Computed values

According to HSE06 hybrid DFT, interstitial Pt in InAl7N8 [Cm] (an ordered alloy, with the pure elements as reservoirs) (remark: a lower state may be missing; a hybrid suits this metal reservoir poorly; not checked against measurements) has a formation energy with Fermi level in mid gap of 5.34 eV, a most stable charge with Fermi level in mid gap of 0.00 e, a formation energy with Fermi level at valence band top (charge +4) of 1.92 eV, a formation energy with Fermi level at valence band top (charge +2) of 3.06 eV, a formation energy with Fermi level at valence band top (charge +1) of 4.01 eV and a formation energy with Fermi level at valence band top (charge 0) of 5.34 eV.
At the r2SCAN with HSE06 band edges level, nickel incorporated on the scandium sublattice in bixbyite Sc2O3 (Wyckoff 8a site with 6 O neighbours, mean distance 2.12 Å, chemical potentials set to the elemental phases) (remark: not checked against measurements) shows a formation energy with Fermi level in mid gap of 6.94 eV and a most stable charge with Fermi level in mid gap of -1 e.
At the rev-vdW-DF2 with HSE06 band edges level, germanium incorporated on the aluminum sublattice in cubic ordered AlSb0.75As0.25 [No. 215] (chemically ordered alloy, elemental reservoirs (Δμi = 0 for all species)) (remark: not checked against measurements) shows a formation energy with Fermi level in mid gap of 1.00 eV and a most stable charge with Fermi level in mid gap of 1 e.
At the HSE06 hybrid DFT level, Ti on In's site in InAl3P4 [P-43m] (an ordered alloy, with the pure elements as reservoirs) (remark: a hybrid suits this metal reservoir poorly; not checked against measurements) shows a formation energy with Fermi level in mid gap of -0.23 eV, a most stable charge with Fermi level in mid gap of 0.00 e, a formation energy with Fermi level at valence band top (charge +1) of -1.11 eV, a formation energy with Fermi level at valence band top (charge 0) of -0.23 eV and a formation energy with Fermi level at valence band top (charge -1) of 1.73 eV.
According to rev-vdW-DF2 with HSE06 band edges, interstitial W in rhombohedral Sb2Te3 [R-3m] (with the pure elements as reservoirs) (remark: an unsure finite-size correction; a lower state may be missing; not checked against measurements) has a formation energy with Fermi level in mid gap of 2.77 eV and a most stable charge with Fermi level in mid gap of 0.00 e.
At the HSE06 hybrid DFT level, zinc incorporated on the aluminum sublattice in tetragonal ordered Ga0.5Al0.5Sb [No. 115] (chemically ordered alloy, elemental reservoirs (Δμi = 0 for all species)) (remark: not checked against measurements) shows a formation energy with Fermi level in mid gap of 0.31 eV, a most stable charge with Fermi level in mid gap of -1 e and a formation energy with Fermi level at valence band top (charge -1) of 0.86 eV.
According to HSE06 hybrid DFT, cerium incorporated on the aluminum sublattice in YAG (Y3Al5O12) [No. 230] (Wyckoff 16a site with 6 O neighbours, mean distance 1.92 Å, chemical potentials set to the elemental phases) (remark: a hybrid suits this metal reservoir poorly; not checked against measurements) has a formation energy with Fermi level in mid gap of 0.10 eV, a most stable charge with Fermi level in mid gap of 1 e, a formation energy with Fermi level at valence band top (charge +1) of -3.04 eV, a formation energy with Fermi level at valence band top (charge 0) of 0.71 eV and a formation energy with Fermi level at valence band top (charge -1) of 6.89 eV.
According to HSE06 hybrid DFT, iron incorporated on the yttrium sublattice in bixbyite Y2O3 (Wyckoff 8a site with 6 O neighbours, mean distance 2.28 Å, chemical potentials set to the elemental phases) (remark: a hybrid suits this metal reservoir poorly; not checked against measurements) has a formation energy with Fermi level in mid gap of 5.92 eV, a most stable charge with Fermi level in mid gap of 0.00 e, a formation energy with Fermi level at valence band top (charge +2) of 4.40 eV, a formation energy with Fermi level at valence band top (charge +1) of 5.01 eV, a formation energy with Fermi level at valence band top (charge 0) of 5.92 eV and a formation energy with Fermi level at valence band top (charge -1) of 9.22 eV.